transition-state theory on r²SCAN+rVV10 gives the reaction SiCl4(g) → SiCl3* + Cl* (dissociative adsorption; the two halves go to the two atoms of one dimer) at whichever two nearby dimer atoms give the lowest path (bare Si and bare Si) on clean Si(001)-2×1 (2.36 nm² cell) (remark: this method missed its lab check on barriers) a log k (base 10, s⁻¹) referenced to the adsorbed state, T = 800 °C of 10.6 and a log k (base 10, s⁻¹) referenced to the adsorbed state, T = 1000 °C of 10.8.
transition-state theory on rev-vdW-DF2//r²SCAN+rVV10 gives the reaction O-GaEt2* + H2O → O-GaEt(OH)* + C2H6 (co-reactant's ligand exchange; following O-H* + GaEt3 → O-GaEt2* + C2H6; the grafted Ga is bonded to one O and one OH of the surface) on hydroxylated (101) surface of α-cristobalite SiO₂, 4.9 OH nm⁻², all single silanols (1.63 nm² cell) (remark: r2SCAN+rVV10 missed its lab check on barriers) a log k (base 10, s⁻¹) referenced to the adsorbed state, T = 300 °C of 3.3 and a log k (base 10, s⁻¹) referenced to the adsorbed state, T = 400 °C of 4.6.
transition-state theory on r²SCAN+rVV10 gives the reaction Si-H* + Hf(NEtMe)4 → Si-Hf(NEtMe)3* + HNEtMe (ligand exchange on a hydrogen-ended surface) on Si₀.₅Ge₀.₅(100)-(2×1) slab whose dimer atoms each carry one H (1.22 nm² cell) (remark: not checked against measurements; a lower path may exist; one random arrangement of the alloy; the products lie above the transition state) a log k (base 10, s⁻¹) referenced to the adsorbed state, T = 100 °C of 5.1, a log k (base 10, s⁻¹) referenced to the adsorbed state, T = 200 °C of 6.7, a log k (base 10, s⁻¹) referenced to the adsorbed state, T = 300 °C of 7.7 and a log k (base 10, s⁻¹) referenced to the adsorbed state, T = 400 °C of 8.5.